Crystal	Case	Method	Remark	Result
amorphous oxide with a metal composition of In:Ga:Zn = 5:1:3	Zn atom (bonded to 4 O; 3.04 Å from the defect) at interstitial H (charge +1; as a hydroxyl; nearest metals Zn at 2.3 Å, Zn at 2.4 Å, Zn at 2.6 Å, In at 2.8 Å and Zn at 3.0 Å)	HSE06 on r2SCAN geometries	such values missed their lab check; a learned potential made the glass; the sign means little, as η is near 1	nuclear quadrupole coupling constant C_Q of ⁶⁷Zn -14.0 MHz
In-Zn-O in the amorphous phase (In:Zn at. ratio 1:3)	Zn atom (bonded to 3 O and 1 H; to 4 O without the defect; 1.90 Å from the defect) at an O vacancy holding one H (charge +1; as H on metal; the missing O was bonded to 4 Zn; nearest metals Zn at 1.9 Å, Zn at 2.0 Å, Zn at 2.0 Å, Zn at 3.0 Å and Zn at 3.5 Å)	LAK on r2SCAN geometries	such values missed their lab check; a learned potential made the glass	nuclear quadrupole coupling constant C_Q of ⁶⁷Zn -17.5 MHz
amorphous oxide with a metal composition of In:Ga:Zn = 1:1:4	Zn atom (bonded to 4 O; 2.95 Å from the defect) at interstitial H (charge -1; as H on metal; nearest metals Zn at 1.6 Å, Zn at 1.8 Å, Zn at 2.7 Å, Zn at 3.0 Å and Ga at 3.1 Å)	HSE06 on r2SCAN geometries	such values missed their lab check; a learned potential made the glass; usually not the lowest form at this charge	nuclear quadrupole coupling constant C_Q of ⁶⁷Zn -14.6 MHz
Ga-Zn-O in the amorphous phase (Ga:Zn at. ratio 5:1)	Zn atom (bonded to 4 O at 1.86 to 2.35 Å), defect-free, quenched sample 7	LAK on r2SCAN geometries	such values missed their lab check; a learned potential made the glass	nuclear quadrupole coupling constant C_Q of ⁶⁷Zn 45.3 MHz
amorphous oxide with a metal composition of In:Ga:Zn = 1:1:2	Zn atom (bonded to 4 O at 1.91 to 2.27 Å), defect-free, quenched sample 7	r2SCAN with semicore states	such values missed their lab check; a learned potential made the glass	nuclear quadrupole coupling constant C_Q of ⁶⁷Zn -29.3 MHz
amorphous oxide with a metal composition of In:Ga:Zn = 1:2:1	Zn atom (bonded to 4 O at 1.96 to 2.17 Å), defect-free, quenched sample 5	LAK on r2SCAN geometries	such values missed their lab check; a learned potential made the glass	nuclear quadrupole coupling constant C_Q of ⁶⁷Zn -21.2 MHz
In-Zn-O in the amorphous phase (In:Zn at. ratio 1:5)	Zn atom (bonded to 4 O at 1.96 to 2.01 Å), defect-free, quenched sample 5	r2SCAN with semicore states	such values missed their lab check; a learned potential made the glass; the sign means little, as η is near 1	nuclear quadrupole coupling constant C_Q of ⁶⁷Zn -12.8 MHz
amorphous Ga-Zn oxide (Ga:Zn = 1:5)	Zn atom (bonded to 4 O; 3.65 Å from the defect) at an O vacancy holding one H (charge -1; as H on metal; the missing O was bonded to 4 Zn; nearest metals Zn at 1.6 Å, Zn at 1.8 Å, Zn at 2.1 Å, Zn at 2.3 Å and Zn at 3.1 Å)	r²SCAN	such values missed their lab check; a learned potential made the glass; it may ionize in a larger cell; metals trap two of the electrons, and in HSE06 such forms are almost never as stable as charge +1	nuclear quadrupole coupling constant C_Q of ⁶⁷Zn 13.5 MHz; EFG tensor asymmetry 0.86